Simulation summary

Crystal; Case; Theory; Remark; Electric quadrupole coupling constant C_Q of the O-17 nucleus [MHz]; η (EFG)
amorphous InGaZnO4; "O atom (bonded to 1 In, 1 Ga and 2 Zn; 3.32 Å from the defect) at an O vacancy holding one H (charge -1; as H on metal; the missing O was bonded to 1 In, 1 Ga and 1 Zn; nearest metals Ga at 1.8 Å, Zn at 2.1 Å, In at 2.6 Å, Zn at 2.7 Å and Zn at 3.3 Å)"; r2SCAN; "such values missed their lab check; a learned potential made the glass; it may ionize in a larger cell; metals trap two of the electrons, and in HSE06 such forms are almost never as stable as charge +1; includes a lasting rearrangement of the glass; the sign means little, as η is near 1"; -1.51; 0.91